DFT results

Calculations on ZrZnSi (P6̄m2) with DFT (LDA) yield a volume of 15.9 Å3/atom.